DFT results

compound & symmetry & method & result \\
\hline
GaAlB2P4 & Amm2 & MACE-MPA-0+D3(BJ) (machine-learned potential) & lowest optical phonon at the zone centre (negative if imaginary) 91.76 cm⁻¹ \\
HgCd$_6$SeTe$_6$ & R3m & r²SCAN & lowest optical phonon at the zone centre (negative if imaginary) 14.98 cm⁻¹; mean lattice thermal conductivity at 300 K 1.570 W/(m K); lattice thermal conductivity across the c axis at 300 K 1.731 W/(m K); lattice thermal conductivity along the c axis at 300 K 1.247 W/(m K); mean lattice thermal conductivity at 300 K with a single isotope of each element 1.583 W/(m K) \\